Calculated properties

crystal, system, theory, remark, zero-point correction to the forward barrier (with hydrogen) [eV], zero-point correction to the forward barrier (with deuterium) [eV], zero-point correction to the reverse barrier (with hydrogen) [eV], zero-point correction to the reverse barrier (with deuterium) [eV], zero-point correction to the reaction energy (with hydrogen) [eV], zero-point correction to the reaction energy (with deuterium) [eV]
regular aluminum-oxygen bond near the interface of amorphous ZrO2 on amorphous Al2O3, "1.0 Å into the amorphous Al2O3 from interface 1, total charge 0, reaction: among the atoms of Al-O + HF, a step that breaks Zr-F, Zr-F, O-Al, O-H and Al-O and forms O-H, Al-F and Al-F", r2SCAN, "one path at one site in one model; a more direct path may be much lower; an end point may not be fully relaxed; only H's modes are counted, with one too many at the saddle; not checked against measurements", 0.019, 0.013, 0.008, 0.006, 0.011, 0.008